We ran DFT-PBEsol on CoTa4Si (P4/mcc) and found that its lowest optical phonon at the zone centre (negative if imaginary) is 86.05 cm⁻¹.

When GaV4MgC2 (P-6m2) is calculated with PET-OMAD-S (machine-learned potential), the lowest optical phonon at the zone centre (negative if imaginary) is 87.48 cm⁻¹.

We ran PET-OMat-S (machine-learned potential) on Cs2NaFeH6 (P-3m1) and found that its lowest optical phonon at the zone centre (negative if imaginary) is 58.65 cm⁻¹.

We ran DFT-PBEsol on TaHf2C2N (P3m1) and found that its lowest optical phonon at the zone centre (negative if imaginary) is 94.27 cm⁻¹.

When Zr4PtCu (P4/mmm) is calculated with EAM (force field), the lowest optical phonon at the zone centre (negative if imaginary) is 73.13 cm⁻¹.

When In4Rh5Zr (P4/mmm) is calculated with DFT-PBEsol, the lowest optical phonon at the zone centre (negative if imaginary) is 54.57 cm⁻¹.

When Nb2Ti3C2N3 (I4/mmm) is calculated with PET-OMAD-S (machine-learned potential), the lowest optical phonon at the zone centre (negative if imaginary) is 107.8 cm⁻¹.

We ran PET-OMAD-S (machine-learned potential) on Mo5WTa6 (Immm) and found that its lowest optical phonon at the zone centre (negative if imaginary) is 107.4 cm⁻¹.

When SnAuSb2 (Cmmm) is calculated with PET-OMat-S (machine-learned potential), the lowest optical phonon at the zone centre (negative if imaginary) is 50.78 cm⁻¹.

When Al3Co (P-3m1) is calculated with DFT-PBEsol, the lowest optical phonon at the zone centre (negative if imaginary) is 105.5 cm⁻¹.

When InSb3S6 (Cmc2_1) is calculated with PET-OMat-S+D3(BJ) (machine-learned potential), the lowest optical phonon at the zone centre (negative if imaginary) is 23.41 cm⁻¹.

When In3PtIr2Mg3 (P-62m) is calculated with DFT-PBEsol, the lowest optical phonon at the zone centre (negative if imaginary) is 72.01 cm⁻¹.

We ran SevenNet-0 (machine-learned potential) on SnNiRhHf (F-43m) and found that its lowest optical phonon at the zone centre (negative if imaginary) is 39.63 cm⁻¹.

We ran EAM (force field) on Pd2CoFe (I4/mmm) and found that its lowest optical phonon at the zone centre (negative if imaginary) is 131.2 cm⁻¹.

When Al2GaLa2Ge (P-6m2) is calculated with DFT-PBEsol, the lowest optical phonon at the zone centre (negative if imaginary) is 44.54 cm⁻¹.

When Ta2TiGe2 (P4/mbm) is calculated with DFT-PBEsol, the lowest optical phonon at the zone centre (negative if imaginary) is 75.83 cm⁻¹.